Calculations on the elementary step Al(CH3)F2* + * → Al(CH3)F* + F* on Pt(111) with optB88-vdW//rev-vdW-DF2 (remark: this method puts whole depositions too far uphill; a bond is so stretched that an adsorbate may be little more than its pieces) yield a reaction energy with each species adsorbed separately of 1.54 eV.

With PBE0-D3(BJ) on r2SCAN+rVV10 geometries, we obtain for the reaction Si-O + H2S → Si-SH + H-O of one molecule with one Si-O bond in amorphous SiOCN network in which 11% of the atoms are hydrogen (simulation cell Si40O40N18C10H14) (at a representative 1.66 Å Si–O bond, attacked Si coordinated by 2 O, 1 N and 1 C, leaving O by 2 Si, Si–O–Si angle 120°) (remark: the same calculation in r2SCAN+rVV10 missed its lab check on reaction energies; the glass is a bond-switching model; the attacked bond doesn't fully break) a reaction energy relative to the gas-phase molecule and the pristine glass (negative = exothermic) of 2.20 eV.

Calculations on the reaction Rh(CH2CHCHCH2)(Cp)* + H* → Rh(CH2CHCHCH2)* + CpH* on Rh(100) with RPBE//rev-vdW-DF2 (remark: this method puts whole depositions too far uphill; an adsorbate's ring lies on the surface, and has nearly left its metal) yield a reaction energy with each species adsorbed separately of -0.41 eV.

With RPBE//r2SCAN+rVV10, we obtain for the etch step *Ga + *AsH2 + HBr(g) → *Ga-Br + AsH3(g) (HBr turning AsH2 into AsH3, with its Br going to Ga; once the site has reacted with 2 HBr) on unpassivated In0.5Ga0.5As(110) surface (1.46 nm² supercell) (remark: not checked against measurements; the alloy is an ordered stand-in) a ΔE (separated reactants → separated products) of -0.36 eV and a ΔE_rxn from isolated reactants to adsorbed products (before desorption) of 0.32 eV.

Calculations on the reaction O-H* + (O)2Zr(NEtMe)2* → (O)3Zr(NEtMe)* + HNEtMe (later ligand exchange; following O-H* + Zr(NEtMe)4 → O-Zr(NEtMe)3* + HNEtMe and then O-H* + O-Zr(NEtMe)3* → (O)2Zr(NEtMe)2* + HNEtMe; the grafted Zr is bonded to two O of the surface) on amorphous SiO2 surface with 4.1 OH groups per square nanometer (1.45 nm² surface cell) with r2SCAN+rVV10 (remark: not checked against measurements; one patch of a glass that a learned potential made) yield a reaction energy at the most stable site found, to the separated products of 0.13 eV.

With optB88-vdW//rev-vdW-DF2, we obtain for decomposition of adsorbed CH3NH2 to adsorbed CH3 and adsorbed NH2 on Al/Ru-terminated RuAl(110) (remark: not checked against measurements) a reaction energy with each species adsorbed separately of -0.08 eV.

Calculations on the reaction Ge-Se + H2O → Ge-OH + H-Se of one molecule with one Ge-Se bond in amorphous GeSe2 network (for one representative 2.4 Å Ge–Se bond, attacked Ge coordinated by 4 Se, leaving Se by 2 Ge, Ge–Se–Ge angle 101°) with r2SCAN on r2SCAN+rVV10 geometries (remark: the same calculation in r2SCAN+rVV10 missed its lab check on reaction energies; a learned potential made the glass) yield a reaction energy relative to the gas-phase molecule and the pristine glass (negative = exothermic) of 0.64 eV.

Calculations on CHCHCCHC(ads) → CHCHCCH(ads) + C(ads) on Al-terminated NiAl(100) with rev-vdW-DF2 (remark: not checked against measurements) yield a reaction energy with each species adsorbed separately of -0.45 eV.

Calculations on the reaction O-H* + O-InMe2* → (O)2InMe* + CH4 (later ligand exchange; following O-H* + InMe3 → O-InMe2* + CH4; the grafted In is bonded to one O and one OH of the surface) on hydroxylated monoclinic HfO2(-111), with 2.3 terminal OH and 2.3 bridging OH per nm² (1.31 nm² surface cell) with HSE06-D3(BJ)//r2SCAN+rVV10 (remark: not checked against measurements) yield an E(separated products) − E(initial state) of 0.69 eV, a ΔE_rxn to the adsorbed products, prior to product desorption of 0.43 eV and a desorption energy of the gaseous byproduct of 0.26 eV.

With r2SCAN+rVV10, we obtain for the reaction Si-O + H2S → Si-SH + H-O of one molecule with one Si-O bond in amorphous Si2N2O network (single reaction site chosen for low ETS and low E_product, 1.63 Å bond, first shell of attacked Si: 3 O and 1 N, of leaving O: 2 Si, θ(Si–O–Si) = 120°) (remark: this method missed its lab check on reaction energies; a learned potential made the glass; the attacked bond doesn't fully break) a reaction energy relative to the gas-phase molecule and the pristine glass (negative = exothermic) of -0.05 eV.

With r2SCAN+rVV10//rev-vdW-DF2, we obtain for the dissociation of adsorbed CH2C into adsorbed CHC and H on Mo/Si-terminated tetragonal MoSi2(110) (remark: not checked against measurements) a reaction energy with each species adsorbed separately of 0.97 eV.

With optB88-vdW//rev-vdW-DF2, we obtain for HCOOH* → HCO* + OH* on PF3-precovered Ir(111) (2.9 PF3/nm²) (1.03 nm² surface supercell) (remark: not checked against measurements) a reaction energy with each species adsorbed separately of 0.15 eV.